Computed values

r2SCAN predicts that La2Ir4As3P (P-4m2) has a plasma frequency of 3.29 eV, a rms Fermi velocity of 4.47 ×10⁵ m/s, a resistivity times mean free path of 21.4 ×10⁻¹⁶ Ω m², a lowest plasma frequency of 2.44 eV, a highest plasma frequency of 3.65 eV and a resistivity times mean free path along best axis of 17.4 ×10⁻¹⁶ Ω m².
r2SCAN gives Heusler InCu2Tm a plasma frequency of 5.30 eV, a rms Fermi velocity of 7.47 ×10⁵ m/s and a resistivity times mean free path of 13.9 ×10⁻¹⁶ Ω m².
r2SCAN predicts that RhLa2Sr (R3m) has a plasma frequency of 1.49 eV, a rms Fermi velocity of 2.49 ×10⁵ m/s, a resistivity times mean free path of 59.4 ×10⁻¹⁶ Ω m², a lowest plasma frequency of 1.26 eV, a highest plasma frequency of 1.59 eV and a resistivity times mean free path along best axis of 54.0 ×10⁻¹⁶ Ω m².
r2SCAN predicts that GaZnZr (Pnma) has a plasma frequency of 3.49 eV, a rms Fermi velocity of 5.02 ×10⁵ m/s, a resistivity times mean free path of 21.1 ×10⁻¹⁶ Ω m², a lowest plasma frequency of 2.60 eV, a highest plasma frequency of 4.59 eV and a resistivity times mean free path along best axis of 13.2 ×10⁻¹⁶ Ω m².
r2SCAN gives PtB (I4/mmm) a plasma frequency of 3.63 eV, a rms Fermi velocity of 8.87 ×10⁵ m/s, a resistivity times mean free path of 35.1 ×10⁻¹⁶ Ω m², a lowest plasma frequency of 2.54 eV, a highest plasma frequency of 4.06 eV and a resistivity times mean free path along best axis of 29.5 ×10⁻¹⁶ Ω m².
r2SCAN predicts that La4Ge2Te (I-42d) has a plasma frequency of 1.66 eV, a rms Fermi velocity of 1.90 ×10⁵ m/s, a resistivity times mean free path of 37.8 ×10⁻¹⁶ Ω m², a lowest plasma frequency of 1.37 eV, a highest plasma frequency of 2.13 eV and a resistivity times mean free path along best axis of 23.5 ×10⁻¹⁶ Ω m².
r2SCAN gives Cu7Ca3Si4 (C2/m) a plasma frequency of 3.78 eV, a rms Fermi velocity of 5.57 ×10⁵ m/s, a resistivity times mean free path of 20.6 ×10⁻¹⁶ Ω m², a lowest plasma frequency of 2.59 eV, a highest plasma frequency of 5.05 eV and a resistivity times mean free path along best axis of 12.0 ×10⁻¹⁶ Ω m².
r2SCAN gives Rh5WV2 (Pbam) a plasma frequency of 4.44 eV, a rms Fermi velocity of 4.07 ×10⁵ m/s, a resistivity times mean free path of 11.0 ×10⁻¹⁶ Ω m², a lowest plasma frequency of 3.80 eV, a highest plasma frequency of 4.88 eV and a resistivity times mean free path along best axis of 9.17 ×10⁻¹⁶ Ω m².
r2SCAN predicts that GaZn2AgSc4 (R-3m) has a plasma frequency of 3.71 eV, a rms Fermi velocity of 3.85 ×10⁵ m/s, a resistivity times mean free path of 14.6 ×10⁻¹⁶ Ω m², a lowest plasma frequency of 3.60 eV, a highest plasma frequency of 3.77 eV and a resistivity times mean free path along best axis of 14.1 ×10⁻¹⁶ Ω m².
r2SCAN gives Pd5Mg2Y (I4/mmm) a plasma frequency of 4.46 eV, a rms Fermi velocity of 6.68 ×10⁵ m/s, a resistivity times mean free path of 17.1 ×10⁻¹⁶ Ω m², a lowest plasma frequency of 4.26 eV, a highest plasma frequency of 4.83 eV and a resistivity times mean free path along best axis of 15.5 ×10⁻¹⁶ Ω m².
r2SCAN predicts that NbNi8 (I4/mmm) has a plasma frequency of 4.07 eV, a rms Fermi velocity of 2.48 ×10⁵ m/s, a resistivity times mean free path of 9.22 ×10⁻¹⁶ Ω m², a lowest plasma frequency of 3.97 eV, a highest plasma frequency of 4.26 eV and a resistivity times mean free path along best axis of 8.54 ×10⁻¹⁶ Ω m².
r2SCAN+rVV10 predicts that MnBi3Se6 (R3) has a plasma frequency of 1.27 eV, a rms Fermi velocity of 2.38 ×10⁵ m/s, a resistivity times mean free path of 76.8 ×10⁻¹⁶ Ω m², a lowest plasma frequency of 1.26 eV, a highest plasma frequency of 1.28 eV and a resistivity times mean free path along best axis of 76.4 ×10⁻¹⁶ Ω m².
r2SCAN predicts that RhNiY6 (Pmc21) has a plasma frequency of 1.28 eV, a rms Fermi velocity of 1.36 ×10⁵ m/s, a resistivity times mean free path of 45.9 ×10⁻¹⁶ Ω m², a lowest plasma frequency of 1.13 eV, a highest plasma frequency of 1.38 eV and a resistivity times mean free path along best axis of 39.9 ×10⁻¹⁶ Ω m².
r2SCAN predicts that Ga2CuIr4Cr (P4/mmm) has a plasma frequency of 3.43 eV, a rms Fermi velocity of 4.52 ×10⁵ m/s, a resistivity times mean free path of 20.4 ×10⁻¹⁶ Ω m², a lowest plasma frequency of 3.32 eV, a highest plasma frequency of 3.49 eV and a resistivity times mean free path along best axis of 18.9 ×10⁻¹⁶ Ω m².
r2SCAN gives Ca4AsP2 (I-42d) a plasma frequency of 1.93 eV, a rms Fermi velocity of 2.03 ×10⁵ m/s, a resistivity times mean free path of 30.8 ×10⁻¹⁶ Ω m², a lowest plasma frequency of 1.92 eV, a highest plasma frequency of 1.94 eV and a resistivity times mean free path along best axis of 30.3 ×10⁻¹⁶ Ω m².
r2SCAN predicts that Ru3Ta2Sc (P4/mmm) has a plasma frequency of 3.83 eV, a rms Fermi velocity of 4.68 ×10⁵ m/s, a resistivity times mean free path of 17.0 ×10⁻¹⁶ Ω m², a lowest plasma frequency of 2.29 eV, a highest plasma frequency of 4.40 eV and a resistivity times mean free path along best axis of 13.0 ×10⁻¹⁶ Ω m².
r2SCAN+rVV10 gives EuRbGeS4 (P21) a plasma frequency of 0.52 eV, a rms Fermi velocity of 0.96 ×10⁵ m/s, a resistivity times mean free path of 225 ×10⁻¹⁶ Ω m², a lowest plasma frequency of 0.19 eV, a highest plasma frequency of 0.83 eV and a resistivity times mean free path along best axis of 108 ×10⁻¹⁶ Ω m².
r2SCAN gives AlLaGe (P63/mmc) a plasma frequency of 2.69 eV, a rms Fermi velocity of 4.91 ×10⁵ m/s, a resistivity times mean free path of 35.2 ×10⁻¹⁶ Ω m², a lowest plasma frequency of 2.32 eV, a highest plasma frequency of 2.86 eV and a resistivity times mean free path along best axis of 31.6 ×10⁻¹⁶ Ω m².
r2SCAN gives NiSi2P3 (Imm2) a plasma frequency of 2.62 eV, a rms Fermi velocity of 4.67 ×10⁵ m/s, a resistivity times mean free path of 34.9 ×10⁻¹⁶ Ω m², a lowest plasma frequency of 1.85 eV, a highest plasma frequency of 3.65 eV and a resistivity times mean free path along best axis of 18.1 ×10⁻¹⁶ Ω m².
r2SCAN predicts that Al3Ta5 (Cmmm) has a plasma frequency of 3.71 eV, a rms Fermi velocity of 4.00 ×10⁵ m/s, a resistivity times mean free path of 15.4 ×10⁻¹⁶ Ω m², a lowest plasma frequency of 3.43 eV, a highest plasma frequency of 3.98 eV and a resistivity times mean free path along best axis of 14.0 ×10⁻¹⁶ Ω m².
r2SCAN predicts that AlPd2Sr (P63/mmc) has a plasma frequency of 5.56 eV, a rms Fermi velocity of 7.68 ×10⁵ m/s, a resistivity times mean free path of 12.9 ×10⁻¹⁶ Ω m², a lowest plasma frequency of 3.39 eV, a highest plasma frequency of 6.37 eV and a resistivity times mean free path along best axis of 10.2 ×10⁻¹⁶ Ω m².
r2SCAN gives Ag6MgSr2 (P-3m1) a plasma frequency of 4.61 eV, a rms Fermi velocity of 6.64 ×10⁵ m/s, a resistivity times mean free path of 17.0 ×10⁻¹⁶ Ω m², a lowest plasma frequency of 4.60 eV, a highest plasma frequency of 4.64 eV and a resistivity times mean free path along best axis of 14.8 ×10⁻¹⁶ Ω m².
r2SCAN predicts that AgPd3Mg2 (P-3m1) has a plasma frequency of 5.34 eV, a rms Fermi velocity of 6.98 ×10⁵ m/s, a resistivity times mean free path of 13.9 ×10⁻¹⁶ Ω m², a lowest plasma frequency of 4.72 eV, a highest plasma frequency of 5.62 eV and a resistivity times mean free path along best axis of 13.0 ×10⁻¹⁶ Ω m².
r2SCAN predicts that IrTi2 (I4/mmm) has a plasma frequency of 4.00 eV, a rms Fermi velocity of 4.92 ×10⁵ m/s, a resistivity times mean free path of 15.2 ×10⁻¹⁶ Ω m², a lowest plasma frequency of 3.21 eV, a highest plasma frequency of 4.34 eV and a resistivity times mean free path along best axis of 13.0 ×10⁻¹⁶ Ω m².
r2SCAN predicts that Zr6IrPd (I4/mmm) has a plasma frequency of 3.43 eV, a rms Fermi velocity of 3.24 ×10⁵ m/s, a resistivity times mean free path of 15.0 ×10⁻¹⁶ Ω m², a lowest plasma frequency of 3.24 eV, a highest plasma frequency of 3.52 eV and a resistivity times mean free path along best axis of 14.2 ×10⁻¹⁶ Ω m².
r2SCAN predicts that HfNb2Al (P21/m) has a plasma frequency of 4.33 eV, a rms Fermi velocity of 4.11 ×10⁵ m/s, a resistivity times mean free path of 11.8 ×10⁻¹⁶ Ω m², a lowest plasma frequency of 2.62 eV, a highest plasma frequency of 5.75 eV and a resistivity times mean free path along best axis of 6.88 ×10⁻¹⁶ Ω m².
r2SCAN predicts that La12Zn5Sn (Immm) has a plasma frequency of 1.65 eV, a rms Fermi velocity of 1.83 ×10⁵ m/s, a resistivity times mean free path of 35.9 ×10⁻¹⁶ Ω m², a lowest plasma frequency of 1.57 eV, a highest plasma frequency of 1.77 eV and a resistivity times mean free path along best axis of 31.5 ×10⁻¹⁶ Ω m².
r2SCAN gives InCuPdMg (F-43m) a plasma frequency of 8.20 eV, a rms Fermi velocity of 12.1 ×10⁵ m/s and a resistivity times mean free path of 8.90 ×10⁻¹⁶ Ω m².
r2SCAN predicts that MnMo2V3 (Cmmm) has a plasma frequency of 3.97 eV, a rms Fermi velocity of 4.10 ×10⁵ m/s, a resistivity times mean free path of 14.0 ×10⁻¹⁶ Ω m², a lowest plasma frequency of 2.87 eV, a highest plasma frequency of 4.42 eV and a resistivity times mean free path along best axis of 11.4 ×10⁻¹⁶ Ω m².
r2SCAN gives Ga4Sc4La5 (I4/m) a plasma frequency of 1.82 eV, a rms Fermi velocity of 2.04 ×10⁵ m/s, a resistivity times mean free path of 36.0 ×10⁻¹⁶ Ω m², a lowest plasma frequency of 1.39 eV, a highest plasma frequency of 2.46 eV and a resistivity times mean free path along best axis of 21.1 ×10⁻¹⁶ Ω m².
r2SCAN+rVV10 predicts that La8P3OS4 (R-3m) has a plasma frequency of 3.53 eV, a rms Fermi velocity of 5.38 ×10⁵ m/s, a resistivity times mean free path of 22.6 ×10⁻¹⁶ Ω m², a lowest plasma frequency of 3.32 eV, a highest plasma frequency of 3.63 eV and a resistivity times mean free path along best axis of 21.8 ×10⁻¹⁶ Ω m².
r2SCAN gives Cr2ScYB8 (Pmc21) a plasma frequency of 0.76 eV, a rms Fermi velocity of 2.34 ×10⁵ m/s, a resistivity times mean free path of 208 ×10⁻¹⁶ Ω m², a lowest plasma frequency of 0.64 eV, a highest plasma frequency of 0.81 eV and a resistivity times mean free path along best axis of 178 ×10⁻¹⁶ Ω m².